Calculated properties

With r2SCAN+rVV10 shifted to the HSE06 gap, we obtain for C$_{14}$H$_{12}$N$_6$S$_2$ in P$\bar{1}$, No. 2 a refractive index at 589 nm (at 42° from a) of 1.75, a refractive index at 589 nm (nearly perpendicular to the ac plane) of 2.02 and a refractive index at 589 nm (at 48° from c) of 2.37.
With r2SCAN+rVV10 shifted to the HSE06 gap, we obtain for C28H46Ni in P-1 a refractive index at 589 nm (at 35° from a) of 1.68, a refractive index at 589 nm (at 44° from c) of 1.69 and a refractive index at 589 nm (at 48° from c) of 1.71.
With r2SCAN+rVV10 shifted to the HSE06 gap, we obtain for Zn(NH3)2(NH2)Br in P21/c a refractive index at 589 nm (perpendicular to the bc plane) of 1.64, a refractive index at 589 nm (along c) of 1.67 and a refractive index at 589 nm (along b) of 1.68.
With r2SCAN+rVV10 shifted to the HSE06 gap, we obtain for TcPbI$_6$ in C2/m, No. 12 a refractive index at 589 nm (at 12° from c) of 2.97, a refractive index at 589 nm (along b) of 3.23 and a refractive index at 589 nm (at 12° from a) of 3.25.
Calculations on UCs$_5$Se$_5$ in C2/m, No. 12 with r2SCAN+rVV10 shifted to the HSE06 gap yield a refractive index at 589 nm (along c) of 2.32, a refractive index at 589 nm (at 31° from b) of 2.73 and a refractive index at 589 nm (at 39° from a) of 2.73.
With r2SCAN shifted to the HSE06 gap, we obtain for MnPuO$_6$H$_2$ in Cm, No. 8 a refractive index at 589 nm (at 8° from a) of 2.79, a refractive index at 589 nm (nearly perpendicular to the ab plane) of 2.94 and a refractive index at 589 nm (along b) of 3.08.
Calculations on Fe$_3$NaO$_5$ in Pnnm, No. 58 with r2SCAN+U shifted to the HSE06 gap yield a refractive index at 589 nm (along a) of 2.39, a refractive index at 589 nm (along b) of 2.24 and a refractive index at 589 nm (along c) of 2.30.
Calculations on NdCeO$_2$Cl$_2$ in P4mm, No. 99 with r2SCAN+U shifted to the HSE06 gap yield a refractive index at 589 nm (across c) of 1.96 and a refractive index at 589 nm (along c) of 1.93.
Calculations on K₂TiP₂ in Ibam, No. 72 with r2SCAN+rVV10 shifted to the HSE06 gap yield a refractive index at 589 nm (along a) of 2.80, a refractive index at 589 nm (along b) of 2.73 and a refractive index at 589 nm (along c) of 1.69.
Calculations on BiY$_3$O$_6$ in Cmc2$_1$, No. 36 with r2SCAN shifted to the HSE06 gap yield a refractive index at 589 nm (along a) of 2.21, a refractive index at 589 nm (along b) of 2.27 and a refractive index at 589 nm (along c) of 2.29.
With r2SCAN shifted to the HSE06 gap, we obtain for perovskite GaYO$_3$ in Pnma, No. 62 a refractive index at 589 nm (along a) of 2.01, a refractive index at 589 nm (along b) of 1.98 and a refractive index at 589 nm (along c) of 2.01.
Calculations on W$_2$EuFrO$_8$ in C2/c, No. 15 with r2SCAN+U shifted to the HSE06 gap yield a refractive index at 589 nm (at 23° from c) of 2.09, a refractive index at 589 nm (at 17° from a) of 2.18 and a refractive index at 589 nm (along b) of 2.19.
With r2SCAN+rVV10 shifted to the HSE06 gap, we obtain for ScPdKCl$_6$ in P312, No. 149 a refractive index at 589 nm (across c) of 1.89 and a refractive index at 589 nm (along c) of 1.83.
With r2SCAN shifted to the HSE06 gap, we obtain for Cs2Ru(NO)(C2O4)Cl3 in P-1 a refractive index at 589 nm (at 43° from c) of 1.72, a refractive index at 589 nm (nearly perpendicular to the bc plane) of 1.75 and a refractive index at 589 nm (at 41° from b) of 2.07.
With r2SCAN shifted to the HSE06 gap, we obtain for Nb$_6$YKF$_{18}$ in R3, No. 146 a refractive index at 589 nm (across c) of 3.23 and a refractive index at 589 nm (along c) of 3.57.
Calculations on Bi2WO6 in P42/mnm with r2SCAN shifted to the HSE06 gap+SOC yield a refractive index at 589 nm (across c) of 2.86 and a refractive index at 589 nm (along c) of 3.44.
With r2SCAN+rVV10 shifted to the HSE06 gap, we obtain for CuCsCl$_2$ in R$\bar{3}$m, No. 166 a refractive index at 589 nm (across c) of 1.48 and a refractive index at 589 nm (along c) of 1.55.
Calculations on Mg$_7$Ba$_6$H$_{26}$ in Immm, No. 71 with r2SCAN shifted to the HSE06 gap yield a refractive index at 589 nm (along a) of 2.05, a refractive index at 589 nm (along b) of 2.04 and a refractive index at 589 nm (along c) of 2.04.
With r2SCAN+U shifted to the HSE06 gap, we obtain for VUNaO$_5$ in C2/c, No. 15 a refractive index at 589 nm (along c) of 2.21, a refractive index at 589 nm (perpendicular to the bc plane) of 2.51 and a refractive index at 589 nm (along b) of 2.54.
With r2SCAN+rVV10 shifted to the HSE06 gap, we obtain for SbP$_3$Se$_9$ in Cc, No. 9 a refractive index at 589 nm (along a) of 3.29, a refractive index at 589 nm (along b) of 3.37 and a refractive index at 589 nm (perpendicular to the ab plane) of 3.78.
Calculations on GaPSeS3 in P1 with r2SCAN shifted to the HSE06 gap yield a refractive index at 589 nm (at 20° from c) of 2.43, a refractive index at 589 nm (at 37° from b) of 2.50 and a refractive index at 589 nm (at 37° from a) of 2.53.
Calculations on CdCs$_2$F$_4$ in I4/mmm, No. 139 with r2SCAN shifted to the HSE06 gap yield a refractive index at 589 nm (across c) of 1.54 and a refractive index at 589 nm (along c) of 1.55.
With r2SCAN shifted to the HSE06 gap, we obtain for BaCN2 in P3121 a refractive index at 589 nm (across c) of 2.01 and a refractive index at 589 nm (along c) of 1.96.
With r2SCAN+rVV10 shifted to the HSE06 gap, we obtain for C$_8$H$_{10}$CdK$_2$N$_2$ in C2/c, No. 15 a refractive index at 589 nm (along b) of 1.61, a refractive index at 589 nm (at 32° from c) of 1.65 and a refractive index at 589 nm (at 11° from a) of 1.68.